crystal  space group  theory  result  measured
Rb2TiTeO6  Fm-3m, no. 225  r²SCAN  energy of formation -1.98 eV/atom  -
magnesium boronitride  P6_3cm, no. 185  r²SCAN  density 2.41 g/cm³; energy above competing phases 16 meV/atom; cohesive energy 4.71 eV/atom  Mg3BN3 (tetragonal, high-pressure phase): density = 2.75 g/cm³